- MgCdCaO<sub>3</sub> (#12): DFT-r2SCAN ε<sub>∞</sub> (isotropic average) 3.573, n<sub>∞</sub> (orientational average) 1.890
- CsNaBeF4 (P63): DFT-PBEsol ε<sub>∞</sub> (isotropic average) 1.933, n<sub>∞</sub> (orientational average) 1.390, linear birefringence (e-ray index minus o-ray index) 0.011
- ZnSiN<sub>2</sub> (zinc silicon nitride) (#156): DFT-PBEsol (remark: doubtful) ε<sub>∞</sub> (isotropic average) 5.953
- NbVO<sub>5</sub> (#26): DFT-PBE ε<sub>∞</sub> (isotropic average) 5.359, n<sub>∞</sub> (orientational average) 2.315
- MgGeTi2O6 (#146): DFT-PBE ε<sub>∞</sub> (isotropic average) 6.939, n<sub>∞</sub> (orientational average) 2.634
- SrTiO<sub>3</sub> (strontium titanium oxide) (#99): DFT-PBEsol ε<sub>∞</sub> (isotropic average) 6.264, n<sub>∞</sub> (orientational average) 2.503; vs measured: SrTiO3 (cubic, Pm-3m): refractive index 2.41 (mean index); SrTiO3 (perovskite, Pm-3m): electronic permittivity 5.2
- rhombohedral BiAlO<sub>3</sub> (#161): DFT-PBE ε<sub>∞</sub> (isotropic average) 6.018, n<sub>∞</sub> (orientational average) 2.453, linear birefringence (e-ray index minus o-ray index) -0.068
- Rb<sub>2</sub>TeCl<sub>6</sub> (rubidium hexachlorotellurate(IV)) (#225): DFT-PBE ε<sub>∞</sub> (isotropic average) 3.713, n<sub>∞</sub> (orientational average) 1.927, linear birefringence (e-ray index minus o-ray index) 0.000; vs measured: refractive index 1.867 (K2PtCl6 type, at 589 nm)